First-principles data

| crystal | space group | system | theory | remark | result |
|---|---|---|---|---|---|
| (0001) surface of β-Si3N4 bearing 6.0 NH2 and 6.0 NH per square nanometer | - | band of the symmetric N-H stretch of hydrogen-bonded NH2 bonded to Si (one mode per cell) at the reacting site after the step N-H* + MoF6 → N-MoF5* + HF, 1.5 nm² cell | r2SCAN+rVV10 | such values missed their lab check in r2SCAN+rVV10; the product may have lower forms | harmonic wavenumber 3487 cm^-1; harmonic wavenumber ν̃ of the deuterated analogue (D instead of H) 2522 cm^-1 |
| hydroxylated (0001) surface of α-Al2O3 at a bridging OH coverage of 15.3 nm⁻² | - | band of the symmetric C-H stretch of CH3 bonded to O (3 modes per cell) at the reacting site after the step O-H* + Hf(OMe)4 → O-Hf(OMe)3* + MeOH, 1.4 nm² cell | r2SCAN+rVV10 | such values missed their lab check in r2SCAN+rVV10; the product may have lower forms | mean harmonic wavenumber weighted by IR intensity 2931 cm^-1; anharmonic frequency (Morse estimate) 2796 cm^-1; harmonic wavenumber ν̃ of the deuterated analogue (D instead of H) 2101 cm^-1 |
| monoclinic ZnGaInO4 | P2/m, monoclinic | (V_In–Si_Ga) defect complex, Ga and Zn ordered in rows, charge -2, C1 symmetry, local vibrational mode: the 2nd highest of 4, mainly a stretch of O-Si | PBEsol at r2SCAN's lattice | its lab check passed, but had no case like this | harmonic wavenumber 846 cm^-1 |
| diamond cubic Si | Fd-3m | Pt on Si's site next to interstitial O, charge -1, Cs symmetry, local vibrational mode: the highest of 2, an asymmetric Si-O-Si stretch | PBEsol at r2SCAN's lattice | - | harmonic mode frequency ω (64-site supercell, Brillouin zone sampled at one point) 1068 cm^-1 |
| α-cristobalite SiO2(101) surface with 4.9 single silanol groups per nm² | - | band of the O-H stretch of OH bonded to Si (the higher in wavenumber of 2 such; one mode per cell) at the reacting site before the step O-SiH2I* + H2O → O-SiH2(OH)* + HI (earlier: SiH2I2 binds at O-H and loses I as HI), 1.6 nm² cell | rev-vdW-DF2 | such values missed their lab check in r2SCAN+rVV10 | harmonic wavenumber 3708 cm^-1 |
| H-terminated Ge(100)-(2×1) (one H per dimer atom) | - | band of the Ge-H stretch of GeH bonded to three Ge (8 modes per cell), 1.3 nm² cell | r2SCAN+rVV10 | - | mean harmonic wavenumber weighted by IR intensity 2062 cm^-1; anharmonic frequency (Morse estimate) 1979 cm^-1; harmonic wavenumber ν̃ of the deuterated analogue (D instead of H) 1468 cm^-1 |
| hydroxylated (-111) surface of monoclinic HfO2 with 2.3 terminal OH/nm² and 2.3 bridging OH/nm² | - | band of the bend of CH bonded to two C (the 7th highest in wavenumber of 9 such; one mode per cell) at the reacting site after the step OH* + aniline → NHPh* + H2O, 1.3 nm² cell | r2SCAN+rVV10 | such values missed their lab check in r2SCAN+rVV10; the product may have lower forms | harmonic wavenumber 920 cm^-1 |